First-principles data

r²SCAN+rVV10 predicts that tetragonal CsAt2 [I4/mmm, #139] has a shortest At–At distance of 3.07 Å and a first-neighbor distance r(Cs–At) of 3.90 Å. r2SCAN predicts that monoclinic HfU2Li3S6 [C2/m, #12] has a first-neighbor distance r(Li–S) of 2.58 Å, a first-neighbor distance r(Hf–S) of 2.60 Å and a first-neighbor distance r(U–S) of 2.77 Å. r2SCAN predicts that Ba3Au3Zn2 [Cmcm] has a first-neighbor distance r(Au–Zn) of 2.66 Å, a first-neighbor distance r(Ba–Au) of 3.31 Å and a first-neighbor distance r(Ba–Zn) of 3.43 Å. r2SCAN gives tetragonal Fe4Mn [I4/m, #87] a shortest Fe–Fe distance of 2.46 Å and a first-neighbor distance r(Mn–Fe) of 2.60 Å. r²SCAN+rVV10 predicts that monoclinic In2BaCs2Br6 [C2/m, #12] has a first-neighbor distance r(In–Br) of 2.86 Å, a first-neighbor distance r(Ba–Br) of 3.17 Å and a first-neighbor distance r(Cs–Br) of 3.57 Å. r2SCAN gives orthorhombic UPt3Rb2S6 [Fmmm, #69] a first-neighbor distance r(Pt–S) of 2.35 Å, a first-neighbor distance r(U–S) of 2.74 Å and a first-neighbor distance r(Rb–S) of 3.31 Å. r²SCAN+rVV10 gives NaInPaCl6 [P-31c] a first-neighbor distance r(Pa–Cl) of 2.66 Å, a first-neighbor distance r(Na–Cl) of 2.78 Å and a first-neighbor distance r(In–Cl) of 3.12 Å. r²SCAN+U gives orthorhombic Co4Se3O9Cl2 [Pnma, #62] a first-neighbor distance r(Se–O) of 1.67 Å, a first-neighbor distance r(Co–O) of 2.03 Å and a first-neighbor distance r(Co–Cl) of 2.38 Å. r²SCAN+rVV10 gives monoclinic CH8N3O3P [P21, #4] a first-neighbor distance r(H–N) of 1.01 Å, a first-neighbor distance r(H–O) of 1.02 Å, a first-neighbor distance r(C–N) of 1.33 Å, a first-neighbor distance r(H–P) of 1.40 Å and a first-neighbor distance r(P–O) of 1.50 Å. r2SCAN predicts that orthorhombic In5AuRh6 [Cmmm, #65] has a first-neighbor distance r(Rh–In) of 2.73 Å and a first-neighbor distance r(Rh–Au) of 2.80 Å. r2SCAN predicts that tetragonal Au6AgV [P4/mmm, #123] has a shortest Au–Au distance of 2.87 Å, a first-neighbor distance r(V–Au) of 2.87 Å and a first-neighbor distance r(Ag–Au) of 2.90 Å. r2SCAN predicts that monoclinic Pd2CaNa2O6 [C2/m, #12] has a first-neighbor distance r(Pd–O) of 2.02 Å, a first-neighbor distance r(Ca–O) of 2.25 Å and a first-neighbor distance r(Na–O) of 2.31 Å. r2SCAN predicts that hexagonal Pb3CoLa5 [P63/mcm, #193] has a first-neighbor distance r(La–Co) of 2.88 Å and a first-neighbor distance r(La–Pb) of 3.39 Å. r2SCAN gives orthorhombic IrNiGe2 [Pmc21, #26] a first-neighbor distance r(Ni–Ge) of 2.36 Å and a first-neighbor distance r(Ir–Ge) of 2.43 Å. r²SCAN+rVV10 predicts that C6H8MnO4 [C2/c] has a first-neighbor distance r(H–C) of 1.09 Å, a first-neighbor distance r(C–O) of 1.26 Å and a first-neighbor distance r(Mn–O) of 2.09 Å. r2SCAN predicts that orthorhombic BiAg2BaF8 [Pmn21, #31] has a first-neighbor distance r(Ag–F) of 2.21 Å, a first-neighbor distance r(Bi–F) of 2.36 Å and a first-neighbor distance r(Ba–F) of 2.61 Å.